Simulation summary

Formula  Symmetry  Case  Method  Remark  Result
H abstraction from N2H4* by Me-amd* yielding NH2NH* and HMe-amd* on the (111) surface of iridium  -  HMe-amd: N,N'-dimethylacetamidine, Me-amd: N,N'-dimethylacetamidinate  harmonic transition-state theory on r2SCAN+rVV10//rev-vdW-DF2  the same calculation in rev-vdW-DF2 missed its lab check on barriers; the barrier may be too low, as DFT didn't follow the whole path  log10(kf/s⁻¹) at 200 °C, per site at unit coverages 5.8; log10(kf/s⁻¹) at 300 °C, per site at unit coverages 6.8; log10(kf/s⁻¹) at 400 °C, per site at unit coverages 7.6; log10 of the reverse reaction rate per site in s⁻¹ at unit coverages and 300 °C 6.9
gaseous TaFCl2  -  name: dichlorofluorotantalum  binary-encounter-Bethe (BEB) theory on Hartree-Fock orbitals with an ωB97M-V threshold  not checked against measurements; Hartree-Fock's electronic state may differ from DFT's; a ground state's spin is unsure; spin-contaminated  Maxwellian-averaged ionization rate coefficient at an electron temperature of 2 eV 5e-16 m³/s; Maxwellian-averaged ionization rate coefficient at an electron temperature of 3 eV 3.1e-15 m³/s; Maxwellian-averaged ionization rate coefficient at an electron temperature of 5 eV 1.7e-14 m³/s; Maxwellian-averaged ionization rate coefficient at an electron temperature of 10 eV 8.2e-14 m³/s
reactant complex of the gas-phase reaction Ru(EtCp)(dmpd) + Si(OH)4 → Ru(OSi(OH)3)(dmpd) + EtCpH  -  singlet; second reactant: a molecular model of a silanol, in a model with no Si-H; surface modeled: silica; EtCpH: 1-ethylcyclopentadiene, dmpd: 2,4-dimethylpentadienyl  ωB97X-D3(BJ)  -  entropy minus the summed entropies of the isolated reactants, all at 1 bar and 298 K -173.0 J/(mol K); Hirshfeld charge of the first reactant fragment 0.07 e
h-BN  -  Se incorporated on the N sublattice (Se_N)  r2SCAN+rVV10  -  number of unpaired electrons (q = +1) 0.0; number of unpaired electrons (q = 0) 1; number of unpaired electrons (q = -1) 0.0; local magnetic moment on the Se atom in charge state 0, within its PAW sphere 0.06 μ_B
surface reaction CCC_ads → C2_ads + C_ads over Rh(111)  -  -  rev-vdW-DF2  the barrier may be too low, as DFT didn't follow the whole path  C–C separation in the transition state of the bond undergoing scission 2.02 Å; modulus of the imaginary harmonic frequency of the transition structure on a rigid slab 208 1/cm; net atomic Bader charges summed over the adsorbate in the transition state -0.92 e; zero-point energy correction to the forward activation energy -0.06 eV
polar o-Hf0.5Zr0.5O2 with 6.25% of the cations replaced by Er and 1.56% of the O sites left vacant as compensation  -  stress-free, one SQS (Hf15Zr15Er2O63), homogeneous switching, polar layers become spacers and spacers become polar  DFT (PBEsol)  the same calculation in r2SCAN+rVV10 missed its lab check; real films switch at far lower fields  ideal coercive field from the steepest point of the switching energy profile, forward 10.4 MV/cm; theoretical intrinsic coercivity from the steepest slope of the polarization-reversal path, backward 8.8 MV/cm
H-covered Si(111)  -  reaction Si3H8(g) + H* → SiH3* + Si2H6(g) (exchange with a surface group; the molecule's Si atom gives one of its own H atoms to the leaving group, and takes the surface's) at a surface Si atom, surface cell area 1.15 nm²  transition-state theory on ωB97M-V//r2SCAN+rVV10  not checked against measurements; a higher saddle may lie on the way  log10 of the rate constant in s⁻¹ from the adsorbed state at 800 °C 4.3; log10 of the rate constant in s⁻¹ from the adsorbed state at 1000 °C 5.6
low-density amorphous InGaZnO4 (5.53 g/cm³)  -  In atom (bonded to 6 O; 3.24 Å from the defect) at interstitial H (charge -1; as a hydroxyl; nearest metals Zn at 2.4 Å, Zn at 2.5 Å, Zn at 2.7 Å, In at 3.2 Å and Ga at 3.3 Å)  r2SCAN meta-GGA  such values missed their lab check, which had only other elements; a learned potential made the glass; it may ionize in a larger cell; metals trap two of the electrons, and in HSE06 such forms are almost never as stable as charge +1; includes a lasting rearrangement of the glass  ¹¹⁵In quadrupole coupling C_Q (eQV_zz/h) -145 MHz; EFG tensor asymmetry 0.64
Cu (111), bare  -  reaction Hf(NMe2)4 → C8H23HfN4* + H* (by C-H scission; Hf(NMe2)4 = tetrakis(dimethylamido)hafnium) at a full inhibitor layer of HCOOH (bound by HCOOH → CHO2* + ½ H2; 6.7 per nm²), 1.48 nm² periodic slab, gas held at 10 Pa  transition-state theory on rev-vdW-DF2//r2SCAN+rVV10  not checked against measurements; an unconfirmed saddle; assumes that the H is carried off; the inhibitors move aside, over an unknown barrier; with estimated vibrations  log10 of the net rate per site in s⁻¹ at 150 °C, ignoring competing reactions -3.3; log10 of the net rate per site in s⁻¹ at 250 °C, ignoring competing reactions -3.7; log10 of the net rate per site in s⁻¹ at 350 °C, ignoring competing reactions -3.9
V_O defect in the interface region of Al2O3 on Al0.25Ga0.75N(0001)  -  interface 2, Al0.25Ga0.75N (000-1) (N face)/amorphous Al2O3, d = 2.9 Å into the Al2O3, site bonded to 3 Al atoms  TASK  one site in one model; a metastable level in HSE06; includes a wider rearrangement of the stack; a lower structure may be missing; the same calculation in HSE06 missed its lab check  thermodynamic charge transition level ε(+2/+1) referenced to the Al0.25Ga0.75N valence band maximum 1.89 eV
ordered Hf0.5Zr0.5O2  Pc  Si incorporated on the Hf sublattice (Si_Hf), polar orthorhombic phase, Hf and Zr in alternate (001) planes, charge +1, spin 1/2, about C1 symmetry, nucleus: Zr with 7 O at 2.03 to 2.27 Å, 3.73 Å from the atom with the most spin  PBEsol on HSE06 geometries  the isotropic part is numerically unsure by about 3 MHz; the isotropic part lacks core polarization  isotropic component of the ⁹¹Zr hyperfine tensor 2.38 MHz
the reaction SiHCl3* → SiCl3* + H* on Ru/Si-terminated CsCl-type RuSi(110)  -  -  harmonic transition-state theory on RPBE//rev-vdW-DF2  the path may rise further; it probably has a faster way to split; only an estimate, as no saddle converged; the reactant is unbound in this method, so this means little  log10(kf/s⁻¹) at 200 °C 13.0; log10(kf/s⁻¹) at 300 °C 13.1; log10(kf/s⁻¹) at 400 °C 13.1
Mo self-diffusion along the coincidence interface of Mo(110) with Ti-terminated TiN(111)  -  14:13 lattice match, 0.8° rotation, strains of 0.2% and -2.7% in TiN  r2SCAN meta-GGA  this method missed its lab check; an idealized interface  V_Mo migration barrier along [-111] 0.98 eV; V_Mo migration barrier along [1-12] 0.98 eV; diffusion barrier of the Mo self-interstitial along [-111] 0.36 eV; diffusion barrier of the Mo self-interstitial along [1-12] 0.36 eV
amorphous Ga2O3  -  O atom (neighbours Ga at 1.84 Å (which has 3 O), Ga at 1.94 Å (5 O), Ga at 1.99 Å (6 O); 2.9 Å from the defect) at an O vacancy (charge +1; the missing O was bonded to 3 Ga; nearest metals Ga at 1.6 Å, Ga at 1.9 Å, Ga at 2.3 Å, Ga at 3.0 Å and Ga at 3.7 Å)  HSE06 on r2SCAN geometries  not checked against measurements; a learned potential made the glass; this form is never the stable one in HSE06  ¹⁷O a_iso -40.9 MHz; smallest-magnitude principal value of the ¹⁷O hyperfine tensor -30.6 MHz; ¹⁷O HFC tensor principal value of intermediate magnitude -31.2 MHz; ¹⁷O hyperfine tensor eigenvalue of greatest magnitude -61.0 MHz
(Si2Ga)≡N• dangling bond near the Si3N4/polar Al0.25Ga0.75N interfaces  -  1.1 Å into the amorphous Si3N4 from interface 1, the metal face, (0001), of Al0.25Ga0.75N against Si3N4, total charge 0, reaction: N• + H2 → N-H + H  r2SCAN meta-GGA  one path at one site in one model; the released atom ends up bonded, not free; more than one step, with one saddle converged; not checked against measurements  Ea,fwd 0.18 eV; reverse energy barrier 1.88 eV
zinc-blende GaP  F-43m  vacancy of Ga next to a vacancy of P, charge -1, spin 1/2, about Cs symmetry, nucleus: Ga with 3 P at 2.31 to 2.32 Å, 4.21 Å from the atom with the most spin  HSE06 hybrid DFT  this charge is never the stable one  net unpaired spin inside the atomic Voronoi polyhedron 0.153 electrons; s-projected spin magnetization within the atom's PAW sphere 0.005 electrons; spin-up minus spin-down p occupation in the atom's PAW sphere 0.062 electrons; Nd↑ − Nd↓ in the atom's PAW sphere 0.002 electrons
the gas-phase ligand exchange TaCl5 + BH3 → TaHCl4 + BH2Cl  -  -  collision-limit rate theory on PBE0-D3(BJ)//ωB97X-D3(BJ)  not checked against measurements; no saddle was found, and the real rate may be far lower  upper bound on log10(k∞/cm³ molecule⁻¹ s⁻¹) at 100 °C -10.6; upper bound on log10(k∞/cm³ molecule⁻¹ s⁻¹) at 200 °C -10.0; upper bound on log10(k∞/cm³ molecule⁻¹ s⁻¹) at 300 °C -9.7; upper bound on log10(k∞/cm³ molecule⁻¹ s⁻¹) at 400 °C -9.5
clean GaN(0001)-2×2 with Ga adatoms, strained by +3.0% in its plane  -  neutral Al atom on Ga's site, 1.11 nm² cell  r2SCAN+rVV10  this method missed its lab check  segregation energy from the fifth atomic layer to an adatom's place (negative if favourable) 2.09 eV; segregation energy from the fifth atomic layer to the top atomic layer (a site that bears an adatom) (negative if favourable) 0.61 eV; segregation energy from the fifth atomic layer to the top atomic layer (a threefold site) (negative if favourable) 0.33 eV; total-energy difference E3 − E5 for segregation from the fifth to the third atomic layer -0.10 eV
solid Ga(NH3)Cl3  -  molecular crystal, space group Pbca, 8 formula units per primitive cell, hypothetical packing copied from the Al analogue  r2SCAN-D4//rev-vdW-DF2  the same calculation in rev-vdW-DF2 missed its lab check on differences between like compounds; melting and decomposition are ignored; a free molecule has an imaginary mode  common logarithm of the equilibrium vapor pressure in Pa at 25 °C -3.7; common logarithm of the equilibrium vapor pressure in Pa at 100 °C 0.0; common logarithm of the equilibrium vapor pressure in Pa at 150 °C 1.8; common logarithm of the equilibrium vapor pressure in Pa at 200 °C 3.1; temperature giving 1 Torr saturation vapor pressure over the solid 436 K
amorphous In-Ga-Zn-O (In:Ga:Zn = 10:1:1)  -  In atom (bonded to 5 O; 3.99 Å from the defect) at an O vacancy holding two H (charge 0; as two H on metals; the missing O was bonded to 2 In, 1 Ga and 1 Zn; nearest metals Ga at 2.2 Å, Zn at 2.2 Å, In at 2.2 Å, In at 2.3 Å and In at 3.6 Å)  r2SCAN meta-GGA  not checked against measurements; a learned potential made the glass; with the core hole its sign may differ  initial-state In 1s core-level binding energy shift relative to the In average in the defect-free film 0.28 eV; initial-state ΔBE(In 1s) vs. the same atom without the defect -0.04 eV
gaseous PFBr2  -  name: dibromofluorophosphine  binary-encounter-Bethe (BEB) theory on Hartree-Fock orbitals with an ωB97M-V threshold  not checked against measurements  maximum total ionisation cross section by electron impact 11.2 Å²; electron energy at which the ionization cross section peaks 70 eV
otherwise hydrogen-covered (000-1) face of 4H-SiC with bilayer steps  -  reaction SiH3CH3(g) → SiH2CH3* + H* (dissociative adsorption; SiH2CH3 goes to the C atom and H to the Si atom) at an atom of a step's edge and a top atom bonded to it (bare Si and bare C), surface cell area 2.62 nm²  ωB97M-V//r2SCAN+rVV10  r2SCAN+rVV10 missed its lab check on barriers  ΔE‡ (from the adsorbed state) 0.26 eV; ΔETS with reactants at infinite separation as reference -0.29 eV; barrier for the reverse reaction 3.04 eV; overall activation energy, largest rise from any state to a later one 0.26 eV
polar orthorhombic (Pca21) Hf0.5Zr0.5O2 with Ge on 6.25% of the cation sites  -  clamped to the polar phase's (001) plane at -1% biaxial strain, in its own lowest orientation, one quasi-random Hf15Zr15Ge2O64 cell  HSE06 on r2SCAN+rVV10 geometries  not checked against measurements  computed E_gap (counting any defect levels) 5.51 eV
gaseous SeOF2  -  name: difluorooxoselenium  ωB97M-V without VV10//ωB97X-D3(BJ)  not checked against measurements  mean static electronic polarizability ⟨α⟩ 4.71 Å³
vacancy of As beside a vacancy of As in free-standing monolayer arsenene (buckled honeycomb)  -  -  dielectric-dependent range-separated hybrid r2SCAN  a lower state was found; a charge is only barely stable; such values missed their lab check  (1+/0) thermodynamic transition level above the valence band edge 0.00 eV; donor ionization energy (1+/0) 3.08 eV; vacuum-referenced (+1/0) charge transition level -6.29 eV
monoclinic (P21/c) ZrO2 with Mo on 6.25% of the cation sites and compensating vacancies on 3.12% of the cation sites  -  stress-free, one quasi-random Zr29Mo2O64 cell  r2SCAN+rVV10  not checked against measurements  energy relative to the polar orthorhombic Pca2_1 phase -33.1 meV per formula unit
amorphous In-Ga-Zn oxide (In:Ga:Zn = 2:1:1)  -  Zn atom (neighbours O at 1.84, 1.87 and 1.98 Å; nearest metal Zn at 2.87 Å; 2.41 Å from the defect) at an O vacancy (charge +2; the missing O was bonded to 2 In, 1 Ga and 1 Zn; nearest metals In at 2.1 Å, Zn at 2.4 Å, Ga at 2.4 Å, In at 2.7 Å and In at 3.5 Å)  LAK on r2SCAN geometries  such values missed their lab check; a learned potential made the glass; the structure isn't a minimum in HSE06  C_Q(⁶⁷Zn) 53.7 MHz; EFG tensor asymmetry 0.42
a single W adatom on one layer of pseudomorphic Mo on W(110)  -  -  transition-state theory on RPBE with r2SCAN+rVV10's prefactor  not checked against measurements; the added element's arrangement is assumed  single-path hopping rate in the most favourable direction at 25 °C 1.3 s⁻¹; single-path hopping rate in the most favourable direction at 100 °C 350 s⁻¹; single-path hopping rate in the most favourable direction at 250 °C 200000 s⁻¹; single-path hopping rate in the most favourable direction at 400 °C 6.8e+06 s⁻¹
alpha-quartz SiO2  P3221  C on Si's site next to interstitial H, charge +1, C1 symmetry, local vibrational mode: the 2nd highest of 6  r2SCAN meta-GGA  its lab check passed, but had no case like this  change in harmonic wavenumber when the defect's carbon-12 atom is replaced by carbon-13 -39.8 1/cm; harmonic wavenumber shift Δν for ¹⁸O-for-¹⁶O substitution at one oxygen atom 1.27 Å from the defect's carbon -14.8 1/cm
BaZrO3 crystallized in a perovskite lattice  -  (110) epilayer, biaxial strain -2%, SG Imma  r2SCAN+rVV10  not checked against measurements  normalised weight w_O at the valence band edge 0.99; Zr contribution to the conduction band minimum 0.87; Ba contribution to the conduction band minimum 0.07; O contribution to the conduction band minimum 0.05
gaseous C2H5  -  name: ethyl radical  B2GP-PLYP-D3(BJ)//ωB97X-D3(BJ)  more diffuse functions might bind the anion more; the ion is at best metastable  adiabatic EA -0.34 eV
polar orthorhombic ZrO2  -  Ag incorporated on the Zr sublattice (Ag_Zr)  HSE06 hybrid DFT  -  closest silver–oxygen distance, charge state -2 2.09 Å; Δr(Ag) from the lattice site, q = -2 0.20 Å; closest silver–oxygen distance, charge state -3 2.21 Å; Δr(Ag) from the lattice site, q = -3 0.11 Å